{"formula": "an isolated pair of neutral H and Ge atoms", "case": "lowest electronic state found, the interaction energy over the bare nuclei's repulsion", "xc": "scalar-relativistic r2SCAN", "remark": "not checked against measurements", "screening function of the repulsive pair potential at 1.2 Å": -0.00271, "screening function of the repulsive pair potential at 1.3 Å": -0.00579}
{"formula": "an isolated pair of neutral Be and Xe atoms", "case": "lowest electronic state found, the interaction energy over the bare nuclei's repulsion", "xc": "scalar-relativistic r2SCAN", "remark": "not checked against measurements", "screening function of the repulsive pair potential at 0.125 Å": 0.396, "screening function of the repulsive pair potential at 0.15 Å": 0.347, "screening function of the repulsive pair potential at 0.2 Å": 0.273, "screening function of the repulsive pair potential at 0.25 Å": 0.215, "screening function of the repulsive pair potential at 0.3 Å": 0.170, "screening function of the repulsive pair potential at 0.35 Å": 0.139}
{"formula": "single gas-phase pair of neutral Tc and Ag atoms", "case": "interaction energy as a fraction of the bare internuclear repulsion, lowest state identified", "xc": "scalar-relativistic r2SCAN", "remark": "not checked against measurements; r2SCAN's free Tc atom has a configuration that isn't the lowest in CCSD(T)", "screening function of the repulsive pair potential at 1.8 Å": 0.000351, "screening function of the repulsive pair potential at 2 Å": 9.18e-05, "screening function of the repulsive pair potential at 2.2 Å": -4.19e-05, "screening function of the repulsive pair potential at 2.4 Å": -0.000103}
{"formula": "single gas-phase pair of neutral K and Y atoms", "case": "interaction energy as a fraction of the bare internuclear repulsion, lowest state identified", "xc": "scalar-relativistic r2SCAN", "remark": "not checked against measurements", "screening function of the repulsive pair potential at 0.25 Å": 0.189, "screening function of the repulsive pair potential at 0.3 Å": 0.149, "screening function of the repulsive pair potential at 0.35 Å": 0.121, "screening function of the repulsive pair potential at 0.4 Å": 0.0974, "screening function of the repulsive pair potential at 0.45 Å": 0.0777, "screening function of the repulsive pair potential at 0.5 Å": 0.0632}
{"formula": "single gas-phase pair of neutral Cl and Br atoms", "case": "interaction energy as a fraction of the bare internuclear repulsion, lowest state identified", "xc": "scalar-relativistic r2SCAN", "remark": "not checked against measurements", "screening function of the repulsive pair potential at 1.1 Å": 0.00929, "screening function of the repulsive pair potential at 1.2 Å": 0.00639, "screening function of the repulsive pair potential at 1.3 Å": 0.00424, "screening function of the repulsive pair potential at 1.4 Å": 0.00268, "screening function of the repulsive pair potential at 1.5 Å": 0.00156, "screening function of the repulsive pair potential at 1.6 Å": 0.000781}
{"formula": "an isolated pair of neutral O and Hg atoms", "case": "lowest electronic state found, the interaction energy over the bare nuclei's repulsion", "xc": "scalar-relativistic r2SCAN", "remark": "not checked against measurements", "screening function of the repulsive pair potential at 1.8 Å": -3.84e-05, "screening function of the repulsive pair potential at 2 Å": -0.000123}
{"formula": "single gas-phase pair of neutral Cl and Lu atoms", "case": "interaction energy as a fraction of the bare internuclear repulsion, lowest state identified", "xc": "scalar-relativistic r2SCAN", "remark": "not checked against measurements", "screening function of the repulsive pair potential at 0.7 Å": 0.0211, "screening function of the repulsive pair potential at 0.8 Å": 0.0149, "screening function of the repulsive pair potential at 0.9 Å": 0.0104, "screening function of the repulsive pair potential at 1 Å": 0.00728, "screening function of the repulsive pair potential at 1.1 Å": 0.00517, "screening function of the repulsive pair potential at 1.2 Å": 0.00370}
{"formula": "single gas-phase pair of neutral S and As atoms", "case": "interaction energy as a fraction of the bare internuclear repulsion, lowest state identified", "xc": "scalar-relativistic r2SCAN", "remark": "not checked against measurements", "screening function of the repulsive pair potential at 0.2 Å": 0.261, "screening function of the repulsive pair potential at 0.25 Å": 0.202, "screening function of the repulsive pair potential at 0.3 Å": 0.157, "screening function of the repulsive pair potential at 0.35 Å": 0.124, "screening function of the repulsive pair potential at 0.4 Å": 0.100, "screening function of the repulsive pair potential at 0.45 Å": 0.0832}
{"formula": "single gas-phase pair of neutral Be and As atoms", "case": "interaction energy as a fraction of the bare internuclear repulsion, lowest state identified", "xc": "scalar-relativistic r2SCAN", "remark": "not checked against measurements", "screening function of the repulsive pair potential at 0.35 Å": 0.142, "screening function of the repulsive pair potential at 0.4 Å": 0.119, "screening function of the repulsive pair potential at 0.45 Å": 0.0989, "screening function of the repulsive pair potential at 0.5 Å": 0.0814, "screening function of the repulsive pair potential at 0.6 Å": 0.0549, "screening function of the repulsive pair potential at 0.7 Å": 0.0380}
{"formula": "single gas-phase pair of neutral Ti and Kr atoms", "case": "interaction energy as a fraction of the bare internuclear repulsion, lowest state identified", "xc": "scalar-relativistic r2SCAN", "remark": "not checked against measurements", "screening function of the repulsive pair potential at 0.25 Å": 0.186, "screening function of the repulsive pair potential at 0.3 Å": 0.146, "screening function of the repulsive pair potential at 0.35 Å": 0.118, "screening function of the repulsive pair potential at 0.4 Å": 0.0936, "screening function of the repulsive pair potential at 0.45 Å": 0.0740, "screening function of the repulsive pair potential at 0.5 Å": 0.0596}
{"formula": "isolated neutral Fe–Fe atom pair", "case": "interaction energy as a fraction of the bare internuclear repulsion, lowest state identified", "xc": "scalar-relativistic r2SCAN", "remark": "not checked against measurements", "screening function of the repulsive pair potential at 0.6 Å": 0.0345, "screening function of the repulsive pair potential at 0.7 Å": 0.0217, "screening function of the repulsive pair potential at 0.8 Å": 0.0141, "screening function of the repulsive pair potential at 0.9 Å": 0.00910, "screening function of the repulsive pair potential at 1 Å": 0.00573, "screening function of the repulsive pair potential at 1.1 Å": 0.00349}
{"formula": "single gas-phase pair of neutral Ag and Te atoms", "case": "interaction energy as a fraction of the bare internuclear repulsion, lowest state identified", "xc": "scalar-relativistic r2SCAN", "remark": "not checked against measurements", "screening function of the repulsive pair potential at 0.8 Å": 0.0155, "screening function of the repulsive pair potential at 0.9 Å": 0.0111, "screening function of the repulsive pair potential at 1 Å": 0.00790, "screening function of the repulsive pair potential at 1.1 Å": 0.00554, "screening function of the repulsive pair potential at 1.2 Å": 0.00385, "screening function of the repulsive pair potential at 1.3 Å": 0.00267}
{"formula": "single gas-phase pair of neutral Cd and Re atoms", "case": "interaction energy as a fraction of the bare internuclear repulsion, lowest state identified", "xc": "scalar-relativistic r2SCAN", "remark": "not checked against measurements; lacks spin-orbit coupling, which matters here", "screening function of the repulsive pair potential at 1.1 Å": 0.00362, "screening function of the repulsive pair potential at 1.2 Å": 0.00258, "screening function of the repulsive pair potential at 1.3 Å": 0.00185, "screening function of the repulsive pair potential at 1.4 Å": 0.00134, "screening function of the repulsive pair potential at 1.5 Å": 0.000970, "screening function of the repulsive pair potential at 1.6 Å": 0.000698}
{"formula": "single gas-phase pair of neutral Ti and Zn atoms", "case": "interaction energy as a fraction of the bare internuclear repulsion, lowest state identified", "xc": "scalar-relativistic r2SCAN", "remark": "not checked against measurements", "screening function of the repulsive pair potential at 0.5 Å": 0.0605, "screening function of the repulsive pair potential at 0.6 Å": 0.0381, "screening function of the repulsive pair potential at 0.7 Å": 0.0254, "screening function of the repulsive pair potential at 0.8 Å": 0.0177}
{"formula": "single gas-phase pair of neutral Fe and Ir atoms", "case": "interaction energy as a fraction of the bare internuclear repulsion, lowest state identified", "xc": "scalar-relativistic r2SCAN", "remark": "not checked against measurements; lacks spin-orbit coupling, which matters here", "screening function of the repulsive pair potential at 1.6 Å": 0.000147, "screening function of the repulsive pair potential at 1.8 Å": -0.000125, "screening function of the repulsive pair potential at 2 Å": -0.000229}
{"formula": "single gas-phase pair of neutral P and Hf atoms", "case": "interaction energy as a fraction of the bare internuclear repulsion, lowest state identified", "xc": "scalar-relativistic r2SCAN", "remark": "not checked against measurements", "screening function of the repulsive pair potential at 0.25 Å": 0.162, "screening function of the repulsive pair potential at 0.3 Å": 0.123, "screening function of the repulsive pair potential at 0.35 Å": 0.0961, "screening function of the repulsive pair potential at 0.4 Å": 0.0763, "screening function of the repulsive pair potential at 0.45 Å": 0.0610, "screening function of the repulsive pair potential at 0.5 Å": 0.0488}